Computed values

NiRhO4 (Cmmm)
functional: HSE06 hybrid DFT
calculated band gap E_g: 0.00 eV